Simulation summary

Within DFT (r2SCAN), Li2CdMn3O8 in R-3m (+3% biaxial strain in the (11-20) plane) is found to have a largest on-site spin moment of 2.629 Bohr magnetons.
Within DFT (r2SCAN), Cs2MnZnF6 (cesium manganese zinc fluoride) in P4/mmm is found to have a largest on-site spin moment of 4.610 Bohr magnetons.
Within DFT-PBE, intermetallic V2Rh3Pd3 in P6_3/mmc is found to have a largest on-site spin moment of 0.490 Bohr magnetons.
Li4Co3AlO8 in R-3m was studied in PBE+U, where its largest on-site spin moment equals 0.000 Bohr magnetons.